{"compound": "hexagonal La2O3", "system": "O self-interstitial, charge +1, spin 1/2, about Ci symmetry, nucleus: La with 7 O at 2.28 to 2.73 Å, 2.55 Å from the atom with the most spin, mean of 2 alike", "method": "r2SCAN on HSE06 geometries", "remark": "this charge is never the stable one; the isotropic part lacks core polarization", "isotropic ¹³⁹La hyperfine coupling a [MHz]": 20.5, "axial ¹³⁹La hyperfine coupling b (A∥ = a + 2b) [MHz]": 23.1}